Simulation summary

Calculations on vacant O site near the junction of SiO2 with the (110) surface of Si (2.6 Å into the amorphous SiO2 from interface 1, total charge 0, reaction: Si-Si + a free H atom → Si• + H-Si, or a bridge of H) with HSE06 hybrid DFT (remark: one path at one site in one model; not checked against measurements) yield a ΔEIS vs. the neutral site and an isolated H atom of 0.23 eV, a relative energy of the transition state, referenced to the neutral site plus a free H atom of 1.65 eV and an E_final (ref. neutral site + isolated H atom) of -0.91 eV.